{"formula": "intermediate 2 for H2O2 oxidation of the Ge-Sn bond of GeF3-SnH3 (GeSn cluster model) in aqueous solution", "case": "3 further explicit waters, etchant at 1 mol/L, multistep oxidation; at this point: with the bond broken and nothing in its place", "xc": "B3LYP-D4/C-PCM", "distance between the central Ge and the leaving Sn [Å]": 5.698}